Simulation summary

| Crystal | System | Method | Remark | Electron affinity [eV] |
|---|---|---|---|---|
| SnO2 | two-dimensional (2D) nanosheet | vdW-DF2 | - | 6.79 |
| W2Se3Te | two-dimensional (2D) nanosheet, biaxial strain ε_∥ = +3.2% | DFT-HSE06 | doubtful | 3.75 |
| PtO2 | two-dimensional (2D) nanosheet, biaxial strain ε_∥ = -0.8% | DFT-PBEsol | - | 5.18 |
| ZrMo2O8 | sheet, +1% biaxial strain in its plane | LAK | - | 5.39 |
| HfSe2 | two-dimensional (2D) nanosheet, biaxial strain ε_∥ = +1% | DFT-PBEsol | - | 5.57 |
| Ga2Sb2S3Te3 | two-dimensional (2D) nanosheet, constrained to the Sc2Sb2S3Te3 lattice | SCAN | doubtful | 4.78 |
| Sn6MgZnO8 | two-dimensional (2D) nanosheet, biaxial strain ε_∥ = +2% | DFT-PBEsol | doubtful | 2.33 |
| GeSe | two-dimensional (2D) nanosheet, biaxial strain ε_∥ = -1% | DFT-HSE06 | doubtful | 3.07 |
| BiSbS3 | two-dimensional (2D) nanosheet | DFT-PBE | doubtful | 5.33 |
| SiS2 | two-dimensional (2D) nanosheet | HSEsol | - | 3.55 |
| HfSnSeS3 | two-dimensional (2D) nanosheet, uniaxial strain of -0.8% in the sheet plane, transverse to the shortest primitive vector | DFT-PBE | - | 6.15 |
| Sb2Se3 | two-dimensional (2D) nanosheet | DFT-PBEsol | - | 4.45 |
| MoS2 | two-dimensional (2D) nanosheet | DFT-HSE06 | - | 4.19 |
| Sn3GeSSe7 | sheet, +1% biaxial strain in its plane | SCAN | doubtful | 5.51 |
| Sb2SeTe2 | sheet | WC | doubtful | 4.75 |
| TaNbSe2S2I4 | two-dimensional (2D) nanosheet, uniaxial strain of +3% in the sheet plane, transverse to the shortest primitive vector | DFT-PBEsol | - | 3.75 |
| HfZrS4 | two-dimensional (2D) nanosheet, biaxial strain ε_∥ = +1.5% | DFT-r2SCAN | - | 5.12 |
| WMoSe4 | two-dimensional (2D) nanosheet, uniaxial strain of +1.2% in the sheet plane, transverse to the shortest primitive vector | DFT-HSE06 | - | 3.59 |
| CdCoBr4 | two-dimensional (2D) nanosheet | DFT-PBEsol | - | 5.84 |
| AuCl | two-dimensional (2D) nanosheet, biaxial strain ε_∥ = +1% | DFT-PBE | - | 3.54 |
| Sb4S3Se3 | two-dimensional (2D) nanosheet, biaxial strain ε_∥ = -1% | DFT-PBEsol | doubtful | 4.43 |
| HfZrSiGeTe8 | two-dimensional (2D) nanosheet | optB88-vdW | - | 3.46 |
| SnSSe | sheet | DFT-PBE | doubtful | 5.34 |
| HfTiS2Se2 | two-dimensional (2D) nanosheet, uniaxially strained by +1.5% along a shortest lattice vector | DFT-HSE06 | - | 5.13 |
| HfSnS2Se2 | sheet, -3% uniaxial strain in its plane, at right angles to a shortest lattice vector | DFT-HSE06 | doubtful | 5.99 |
| BiSbSe3 | two-dimensional (2D) nanosheet, biaxial strain ε_∥ = +2% | SCAN | - | 5.38 |
| TiSn2S6 | two-dimensional (2D) nanosheet | RPBE | - | 5.64 |
| MnBiSbS4 | sheet | LAK | doubtful | 4.11 |
| Zr2SnPtSe8 | two-dimensional (2D) nanosheet, constrained to the Zr2SnPtS8 lattice | DFT-PBE | - | 4.98 |
| TiPt2S2Se4 | two-dimensional (2D) nanosheet, uniaxially strained by -1% along a shortest lattice vector | DFT-PBE | doubtful | 4.88 |
| SnZnSSe | sheet, +1% uniaxial strain in its plane, at right angles to a shortest lattice vector | DFT-PBEsol | doubtful | 4.74 |
| Cd2PCl | sheet, +1.6% uniaxial strain in its plane, at right angles to a shortest lattice vector | MS2 | doubtful | 4.39 |